crystal, space group, case, theory, result
Sn4CdTe5, I4, on the lattice of Sn4GeTe5, GGA-PBEsol, mean distance to the nearest neighbour 3.063 Å; mean distance from the Cd site to its 5 nearest neighbours 3.049 Å
AgF2H, P6_3/mmc, +1.5% shear deformation between [1-100] and [0001], r²SCAN, mean distance to the nearest neighbour 1.466 Å; shortest distance from H to its first shell of neighbours 1.135 Å; longest distance from H to its first shell of neighbours 1.135 Å